According to r2SCAN on r2SCAN+rVV10 geometries, a free-standing 6-cation-layer (01-11) slab of hexagonal P-3m1 La2O3 (indexed on a 3.9 × 3.9 × 6.1 Å cell, 2×1 cell, with 8 H2O taken up on each face per 55 Å² cell) (remark: the same calculation in r2SCAN+rVV10 missed its lab check) has a surface energy per unit area (mean of both faces, relative to the crystal and free H2O at 0 K) of -1.42 J m-2 and an adsorption energy per H2O relative to the bare film (negative if favorable) of -0.927 eV.
At the HSE06 on r2SCAN geometries level, a Ga atom (bonded to 4 O; 3.50 Å from the defect) at an O vacancy (charge +2; the missing O was bonded to 1 In and 3 Zn; nearest metals Zn at 2.0 Å, Zn at 2.0 Å, In at 2.4 Å, Zn at 2.5 Å and Zn at 2.9 Å) in amorphous indium gallium zinc oxide with an atomic ratio of In:Ga:Zn = 1:3:6 (remark: such values missed their lab check; a learned potential made the glass) shows a nuclear quadrupole coupling constant C_Q of ⁷¹Ga of -8.7 MHz.
According to rev-vdW-DF2, a 3-atom Re cluster on monolayer MoS2 (lowest form found, unreacted with the surface) (remark: the same calculation in r2SCAN+rVV10 missed its lab check; the intact adatom is only metastable; rests on an intact structure that is metastable against reacting with the surface) has a cluster binding energy per atom vs. separated adatoms on the surface (positive = bound) of 2.33 eV.
At the harmonic transition-state theory on rev-vdW-DF2 level, the reaction of adsorbed NH3 with adsorbed iodine to form adsorbed NH2 and adsorbed HI on Al/Cu-terminated η2-CuAl(001), with cell axes ordered b < c < a (remark: this method missed its lab check on barriers) shows a 300 °C reverse rate constant per site at unit coverages, log10(k/s⁻¹) of 9.0.
According to LAK on r2SCAN geometries, an O atom (bonded to 2 In, 1 Ga and 1 Zn; 3.85 Å from the defect) at interstitial H (charge -1; as a hydroxyl; nearest metals Ga at 2.5 Å, Ga at 2.5 Å, Ga at 2.8 Å, In at 2.8 Å and In at 3.0 Å) in amorphous In-Ga-Zn oxide (In:Ga:Zn = 1:2:1) (remark: such values missed their lab check; a learned potential made the glass; it may ionize in a larger cell; metals trap two of the electrons, and in HSE06 such forms are almost never as stable as charge +1; includes a lasting rearrangement of the glass) has a ¹⁷O quadrupole coupling constant (C_Q) of -2.64 MHz.
At the r2SCAN on HSE06 geometries level, a Ga-for-Zr substitution in monoclinic ZrO2 (charge +1, spin 1, about C1 symmetry, nucleus: O with 1 Ga at 1.89 Å and 2 Zr at 2.14 to 2.15 Å, 2.62 Å from the atom with the most spin) (remark: a lower, rearranged state exists) shows a ¹⁷O quadrupole coupling constant of -3.03 MHz and a spin-up minus spin-down electron count in the atom's Voronoi cell of 0.107 electrons.
At the G0W0@ωB97X-D3(BJ)//ωB97X-D3(BJ) level, gaseous GeMe(OH)3 (name: trihydroxy(methyl)germane) (remark: not checked against measurements) shows a BE of occupied level 9 (levels counted from the highest, degeneracies grouped) of 23.3 eV, a BE of occupied level 10 (levels counted from the highest, degeneracies grouped) of 30.7 eV and a BE of occupied level 11 (levels counted from the highest, degeneracies grouped) of 31.5 eV.
According to HSE06 on r2SCAN geometries, a Ga atom (bonded to 4 O; 2.96 Å from the defect) at an O vacancy holding one H (charge -1; as H on metal; the missing O was bonded to 2 Ga and 1 Zn; nearest metals Zn at 1.8 Å, Ga at 1.8 Å, Ga at 2.4 Å, Ga at 3.0 Å and Ga at 3.2 Å) in amorphous gallium-zinc oxide (2:1 Ga:Zn) (remark: such values missed their lab check; a learned potential made the glass; it may ionize in a larger cell; metals trap two of the electrons; the sign means little, as η is near 1) has a nuclear quadrupole coupling constant C_Q of ⁷¹Ga of -19.4 MHz.